Simulation summary

LuO₃ (Cmcm, #63) (+1% (001) biaxial strain) was studied in HSE06, where its average volume per atom equals 11.8 Å³/atom.

Ge6SiO8 (F-43m) was studied in r²SCAN (remark: doubtful), where its hole effective mass (harmonic mean over directions) equals 3.463 m_e.